Calculated properties

1. orthorhombic TaRuPtPd [Pmmm, orthorhombic], neutral Pd_Pt, 32-atom cell, from the pure elements: r2SCAN E_f 0.57 eV